First-principles data

| Compound | Space group | Theory | Result |
|---|---|---|---|
| ScGaO3 | Pna2_1, no. 33 | PBEsol | maximum longitudinal piezoelectric constant e_33 0.43 C/m2; maximum longitudinal piezoelectric coefficient d_33 2.2 pC/N; g_33,max 15.2 mV m/N; maximum shear-mode piezoelectric charge coefficient 4.5 pC/N; hydrostatic piezoelectric charge coefficient 1.9 pC/N; highest piezoelectric coupling k² for thickness-longitudinal vibration 0.5 % |
| lithium iron(III) oxide | Pna2_1, no. 33 | r2SCAN+U | maximum longitudinal piezoelectric constant e_33 0.81 C/m2; maximum longitudinal piezoelectric coefficient d_33 9.4 pC/N; maximum shear-mode piezoelectric charge coefficient 11.7 pC/N; hydrostatic piezoelectric charge coefficient 1.0 pC/N; algebraically smallest principal piezoelectric strain constant under a polar-axis field -4.5 pC/N; largest transverse piezoelectric stress coefficient e31,f of a film clamped in plane 0.68 C/m2 |
| BaGa3AlThN6 | P1, no. 1 | r2SCAN | maximum longitudinal piezoelectric constant e_33 1.17 C/m2; maximum longitudinal piezoelectric coefficient d_33 13.6 pC/N; g_33,max 68.6 mV m/N; maximum shear-mode piezoelectric charge coefficient 30.2 pC/N; hydrostatic piezoelectric charge coefficient 1.9 pC/N; highest piezoelectric coupling k² for thickness-longitudinal vibration 3.7 % |
| Fe(IO3)3 | P63 | PBEsol+U | maximum longitudinal piezoelectric constant e_33 1.76 C/m2; maximum longitudinal piezoelectric coefficient d_33 43.5 pC/N; g_33,max 289.8 mV m/N; maximum shear-mode piezoelectric charge coefficient 58.2 pC/N; hydrostatic piezoelectric charge coefficient 39.6 pC/N; highest piezoelectric coupling k² for thickness-longitudinal vibration 41.0 % |
| PbBiFeHfO6 | R3, no. 146 | r2SCAN+U | maximum longitudinal piezoelectric constant e_33 4.82 C/m2; maximum longitudinal piezoelectric coefficient d_33 49.8 pC/N; maximum shear-mode piezoelectric charge coefficient 94.7 pC/N; hydrostatic piezoelectric charge coefficient 26.4 pC/N; algebraically smallest principal piezoelectric strain constant under a polar-axis field 5.4 pC/N; largest transverse piezoelectric stress coefficient e31,f of a film clamped in plane 3.56 C/m2 |
| KNa11Al4F24 | R3, no. 146 | r2SCAN | maximum longitudinal piezoelectric constant e_33 1.56 C/m2; g_33,max 315.5 mV m/N; highest piezoelectric coupling k² for thickness-longitudinal vibration 33.3 %; highest piezoelectric coupling k² for thickness-shear vibration 36.5 %; largest transverse piezoelectric stress coefficient e31,f of a film clamped in plane 1.61 C/m2 |
| alpha-beryllium oxide | - | PBEsol | maximum longitudinal piezoelectric constant e_33 0.40 C/m2; maximum longitudinal piezoelectric coefficient d_33 1.0 pC/N; g_33,max 15.4 mV m/N; maximum shear-mode piezoelectric charge coefficient 1.4 pC/N; hydrostatic piezoelectric charge coefficient 0.1 pC/N; highest piezoelectric coupling k² for thickness-longitudinal vibration 0.5 % |
| BaCdSiS4 | Ama2, no. 40 | PBEsol | maximum longitudinal piezoelectric constant e_33 0.21 C/m2; maximum longitudinal piezoelectric coefficient d_33 4.5 pC/N; g_33,max 57.7 mV m/N; maximum shear-mode piezoelectric charge coefficient 9.0 pC/N; hydrostatic piezoelectric charge coefficient 4.2 pC/N; highest piezoelectric coupling k² for thickness-longitudinal vibration 0.9 % |
| MgNiP2O7 | P2_1, no. 4 | r2SCAN+U | maximum longitudinal piezoelectric constant e_33 0.39 C/m2; maximum longitudinal piezoelectric coefficient d_33 3.6 pC/N; maximum shear-mode piezoelectric charge coefficient 9.7 pC/N; hydrostatic piezoelectric charge coefficient 3.7 pC/N; algebraically smallest principal piezoelectric strain constant under a polar-axis field 0.5 pC/N; largest transverse piezoelectric stress coefficient e31,f of a film clamped in plane 0.40 C/m2 |